Simulation summary

With r2SCAN, we obtain for the (110) surface of Sc3Pd2Cu [P4/mmm] (6.9 Å film) a density of states within about 0.2 eV of the Fermi energy of 0.749 states/eV per atom. Calculations on the (110) surface of Ti3NbRu4 [P4/mmm] (4.3 Å film) with HSE06 (remark: doubtful) yield a density of states within about 0.2 eV of the Fermi energy of 0.499 states/eV per atom. Calculations on the (100) facet of Zr₂PtSi₂ [Immm] (slab thickness = 3.8 Å) with r2SCAN+SOC (remark: doubtful) yield a density of states within about 0.2 eV of the Fermi energy of 0.866 states/eV per atom. With PBEsol, we obtain for the (110) facet of LaSc₅Zn₄ [P4/mmm] (slab thickness = 4.7 Å) a density of states within about 0.2 eV of the Fermi energy of 1.389 states/eV per atom. Calculations on Sc₂HfIn₃ [P4/mmm] with PBEsol yield a density of states within about 0.2 eV of the Fermi energy of 0.952 states/eV per atom, a polycrystalline shear modulus in the Voigt-Reuss-Hill approximation of 47.24 GPa, a Young's modulus E in the Hill approximation of 119.4 GPa, an elastic stiffness coefficient c11 of 131.9 GPa, an elastic stiffness coefficient c12 of 47.29 GPa and an elastic stiffness coefficient c13 of 69.68 GPa. Calculations on the (11-20) surface of CoCu3In6 [P3m1] (4.5 Å film) with r2SCAN (remark: doubtful) yield a density of states within about 0.2 eV of the Fermi energy of 0.540 states/eV per atom. With PBEsol, we obtain for a (110) film of La5AgZn4 (about 8 Å thick) a density of states within about 0.2 eV of the Fermi energy of 0.996 states/eV per atom. Calculations on the (110) surface of HfFeRhAl [F-43m] (10.8 Å film) with r2SCAN yield a density of states within about 0.2 eV of the Fermi energy of 0.355 states/eV per atom, a spin polarisation of the electronic states near the Fermi level of -8.01 % and a highest spin moment of any atom of 2.303 μ_B. With r2SCAN, we obtain for the (101̄0) facet of LaRhSn [P6̄2m] (slab thickness = 12.8 Å) a density of states within about 0.2 eV of the Fermi energy of 0.648 states/eV per atom. Calculations on the (111) facet of Ni₂As [Fm3̄m] (slab thickness = 12.5 Å) with r2SCAN yield a density of states within about 0.2 eV of the Fermi energy of 0.880 states/eV per atom. Calculations on the (101̄0) facet of Ti₆Bi₂P [P6̄2m] (slab thickness = 18.8 Å) with r2SCAN yield a density of states within about 0.2 eV of the Fermi energy of 0.853 states/eV per atom. Calculations on the (100) facet of GeSiCSn [Pmm2] (slab thickness = 5.4 Å) with PBEsol yield a density of states within about 0.2 eV of the Fermi energy of 0.461 states/eV per atom.